DFT results

Formula	Space group	System	Theory	Remark	Result
amorphous InGaZnO4 of low density (4.75 g/cm³)	-	O atom (bonded to 3 Ga; 3.30 Å from the defect) at interstitial H (charge +1; as a hydroxyl; nearest metals Ga at 2.3 Å, Ga at 2.6 Å, In at 2.7 Å, Ga at 2.9 Å and Ga at 3.1 Å)	LAK on r²SCAN geometries	such values missed their lab check; a learned potential made the glass; includes a lasting rearrangement of the glass	oxygen-17 quadrupolar coupling C_Q 5.29 MHz
HfO₂ (polar orthorhombic, No. 29) doped with Si and Ce on 6.25% and 6.25% of the cation sites respectively	-	fully relaxed Hf₂₈Si₂Ce₂O₆₄ supercell, one special quasi-random structure	r²SCAN+rVV10	-	density 9.811 g cm⁻³; effective polar vibrational mode frequency 285 cm^-1
the reactant complex of the gas-phase reaction MoOCl4 + cyclo[OSiH2OSiH2OSiH2OSiH2] → MoO(OSiH2OSiH2OSiH2OSiH2Cl)Cl3	-	singlet; second reactant: a molecular model of a siloxane ring of four Si; surface modeled: silica	ωB97X-D3(BJ)	-	entropy relative to the separated reactants at 298 K and 1 bar -189.6 J/(mol K); Hirshfeld fragment charge (first reactant) 0.10 e
Si0.5Ge0.5(100)-(2×1), with one Cl on each dimer atom	-	surface Si atom (bonded to Cl, 2 Si and Ge; 2.1 Å below the surface's top heavy atom)	PBEsol ΔSCF on r²SCAN+rVV10 geometries	one random arrangement of the alloy	vacuum-referenced Si 2p3/2 core-level binding energy calibrated against one experimental peak 106.04 eV; Si 2p3/2 core-level shift with respect to the substrate line 0.68 eV
clean (0001) facet of Ru	-	tricarbonyl(2,3-dimethylbutadiene)ruthenium adsorbed on a full inhibitor layer of pyridine (bound by pyridine → pyridine*; 2.5 per nm²), 1.57 nm² supercell, gas pressure 10 Pa	transition-state theory on optB88-vdW//r²SCAN+rVV10	not checked against measurements; it binds more strongly between the inhibitors; with estimated vibrations	log10 of the fractional coverage of physisorbed or chemisorbed intact molecules in equilibrium with the gas at 250 °C, not counting reactions -7.4
4H-SiC	P63mc	O on C's site next to a vacancy of Si, on the hexagonal site of C and the quasi-cubic site of Si, net spin 1 μB at charge +1 and 2 μB at charge 0	r²SCAN + one-dimensional multiphonon theory with HSE06 coupling	may be a broken-symmetry spin state; other routes probably dominate; such values missed their lab check badly, and real capture can be far faster	hole capture cross section by direct multiphonon emission at 300 K for the defect in charge state 0 1.2e-17 cm²
WSi₂	I4/mmm	(110) stacking fault, translation vector 1/4[11̄1], at a constant stress giving 3% elongation along the plane normal, with the work against it counted	r2SCAN	rough	expansion normal to the fault plane -0.02 Å
AlHMe2 adsorbed on amorphous Al2O3 with 7.2 OH per nm²	-	adsorbed as the whole molecule, 0.90 per square nanometre	r²SCAN+rVV10	one small patch, and a learned potential made the glass; the surface is metastable, as it has a lower form; a bond of the surface opens	shortest bond from adsorbate Al to surface O 1.88 Å; maximum change in Al–H bond length upon adsorption 0.053 Å; maximum change in Al–C bond length upon adsorption 0.032 Å
In-Zn-O in the amorphous phase (In:Zn at. ratio 1:3)	-	O atom (bonded to 2 In and 2 Zn at 1.97 to 2.18 Å) (the higher in coupling of 2 such), quenched, defect-free, sample ID 3	r2SCAN	such values missed their lab check; a learned potential made the glass	oxygen-17 quadrupolar coupling C_Q 3.19 MHz; EFG tensor asymmetry 0.20
ferrite (Fe)	-	monovacancy, at the lowest point of the migration energy curve	PBEsol	-	defect-induced change in total magnetic moment -1.7 μB
gaseous Zr(OtBu)⁻	-	triplet, anion of: (tert-butoxo)zirconium	ωB97M-V//ωB97X-D3(BJ)	the singlet is spin-contaminated, so the true gap is probably about twice this	ΔE_elec(singlet − triplet) 0.31 eV
a free-standing (001) film of 6 cation layers cut from polar orthorhombic (Pca21) Hf0.5Zr0.5O2	-	polar axis c, Hf and Zr in alternate planes, with 1 × (Cl⁻ added on the positive face and H⁺ added on the negative face) per 26 Å² cell	r²SCAN+rVV10	not checked against measurements	vertical distance from cation layer 1 to cation layer 2, counted from the surface with positive bound charge 2.362 Å; vertical distance from cation layer 2 to cation layer 3, counted from the surface with positive bound charge 2.500 Å; vertical distance from cation layer 3 to cation layer 4, counted from the surface with positive bound charge 2.511 Å; vertical distance from cation layer 4 to cation layer 5, counted from the surface with positive bound charge 2.539 Å; vertical distance from cation layer 5 to cation layer 6, counted from the surface with positive bound charge 2.498 Å